Simulation summary

formula	system	theory	remark	result
initially bare Ge(100), with buckled dimers (p(2×2)), then modified (added Cl: 4.7 per nm²)	recoil ejection of Cl from the surface, kick along the outward normal to the Cl atom, which has 1 Cl-Ge bond to the surface and is outermost, 1.28 nm² cell at 0 K	HSE06 on r2SCAN geometries	the same calculation in r2SCAN missed its lab check on differences between elements' cohesive energies	energy required to fully detach neutral Cl without re-optimisation of any atomic positions 3.53 eV
reaction Al(acac)I* → AlI* + acac* on Al/Cu-terminated θ-CuAl2(101)	acac: acetylacetonate	rev-vdW-DF2	this method missed its lab check	E_TS − E_IS, with the adsorbed reactant as initial state 1.22 eV
CH3OH* dissociation into CH3* and OH* on Mo(110) with 1.7 preadsorbed C6H6 per nm²	supercell area of 1.75 nm²	harmonic transition-state theory on optB88-vdW//rev-vdW-DF2	the same calculation in rev-vdW-DF2 missed its lab check on clean surfaces' barriers; the program warned about an electronic state	log10(k_1/s⁻¹), forward step, T = 200 °C 5.1; log10(k_1/s⁻¹), forward step, T = 300 °C 6.6; log10(k_1/s⁻¹), forward step, T = 400 °C 7.7; log10 of the site-normalized backward rate constant in s⁻¹ at unit coverages, 300 °C -9.4
adsorbate-free GaN(10-10)	band of the torsion of CH3 bonded to Si (one mode per cell) at the reacting site after the step SiMe3(NMe2) → SiMe3* + NMe2*, 1.0 nm² surface cell	PBEsol	not checked against measurements; the product may have lower forms	absolute IR intensity A per cell (E-field perpendicular to the surface) 0.0 km/mol
Pmc21 MgZnO2 doped with 1.3×10^21 cm^-3 Sn on Mg sites (6.25% substitution)	ordered alloy supercell, periodic charge-neutral doping, pristine r2SCAN lattice constants, SOC not included	TASK on r2SCAN geometries	not checked against measurements	calculated mean energy of the second-lowest impurity band in the gap above the valence band edge 1.62 eV; calculated lower band edge of the next-to-lowest impurity band in the gap, above E_V 1.50 eV; calculated top of the second-lowest impurity band in the band gap, measured from the valence band maximum 1.65 eV; filling fraction of the second-lowest in-gap impurity band 100 %; Sn-projected weight of the second-lowest impurity band within the bandgap 29 %; localization on the atoms neighbouring Sn of the second-lowest in-gap impurity band 56 %
β-phase Si3N4(0001) with 6.0 OH and 6.0 NH per square nanometre and ClF3 adsorbed on it	molecular adsorbate, areal density 0.67 nm⁻²	HSE06-D3//r2SCAN+rVV10	not checked against measurements; the surface is metastable, as it has a lower form; at best metastable, as a reacted form is lower in r2SCAN+rVV10	adsorption energy, defined as E(adsorbate/surface) − E(surface) − E(free adsorbate) -0.43 eV
F-terminated m-ZrO2(-111) (18.0 F nm⁻²)	reaction Zr* + 4 F* + 4 SiH4(g) → Zr vacancy + ZrH4(g) + 4 SiH3F(g) at a top Zr atom (originally bonded to 6 F; already out on the surface, 6.4 Å from its lattice site), after surface restructuring, in a cell of 1.33 nm²	rev-vdW-DF2//r2SCAN+rVV10	r2SCAN+rVV10 missed its lab check on which materials etch; the surface has many rebuilt forms, and lower ones may exist; the surface is metastable, as it has a lower form	energy of the overall reaction per atom removed 7.17 eV
subsurface H interstitial at the Sc-terminated ScSi(010) surface	axes c < a < b, the most weakly bound atom of an adsorbed layer of 10.3 H atoms/nm² (6 per cell), with the others left on the surface, most stable site 2.15 to 4.3 Å deep	rev-vdW-DF2	-	maximum host-atom displacement induced by all H atoms in the cell 0.33 Å; lattice distortion energy of the host per cell, induced by all H atoms together 0.96 eV
fluorinated (111) surface of bixbyite In2O3 bearing 3.4 bridging fluorine atoms per square nanometer	etch step *InF + *O + HF(g) + HF(g) → *InF-F + *O-H + HF(g) (HF splitting its H-F bond over InF and O, with a second HF as the proton's relay), at a site with one In that starts bonded to O at 2.15, O at 2.16, O at 2.20, O at 2.25, O at 2.27 and F at 2.28 Å, 1.78 nm² cell	r2SCAN+rVV10	-	bond length d_In–F in the product for the bond formed in the reaction 2.04 Å; bond length d_O–H in the product for the bond formed in the reaction 1.00 Å
hexagonal boron nitride	(V(N)–Si(B)) defect complex, at the measured lattice, charge +1, spin 1/2, about C2 symmetry, nucleus: N with 3 B at 1.41 to 1.45 Å, 1.41 Å from the atom with the most spin, mean of 2 alike	DD-PBE0 on HSE06 geometries	-	¹⁴N isotropic hyperfine coupling constant 13.6 MHz; dipolar hyperfine coupling T of ¹⁴N (A∥ = A_iso + 2T) 2.45 MHz; ¹⁴N quadrupole coupling constant e²qQ/h -0.30 MHz; Voronoi spin population of the atom 0.030 electrons
Si28B6P4O75 model of BPSG with three B and two P for every 14 Si	reaction B-O + CH3OH → B-OCH3 + H-O of one molecule with one B-O bond, for cleavage of an individual 1.37 Å B–O bond chosen for a low-lying transition state, target B bearing 3 O, departing O shared by 1 B and 1 Si, bridging angle 125°	rev-vdW-DF2 on r2SCAN+rVV10 geometries	barely checked against measurements; the glass is a bond-switching model; probably about 0.2 eV too low, to judge by coupled cluster on molecules	saddle-point energy (isolated molecule + pristine glass taken as zero) 0.54 eV; E_act with respect to the molecule's most favorable state next to the bond 1.14 eV
α-quartz SiO2(10-10) with a vicinal silanol density of 7.6 nm⁻²	etch step (*O)SiF3 + HF(g) + NH3(g) → *OH + NH3(g) + SiF4(g) (HF breaking the last Si-O back bond, with NH3 as the proton's relay; once the site has reacted with 2 HF), cell area 1.31 nm²	rev-vdW-DF2//r2SCAN+rVV10	not checked against measurements; a proton is already shared or passed in the adsorbed state	combined adsorption energy E_ads of both molecules in the pre-reaction complex (negative if favourable) -1.71 eV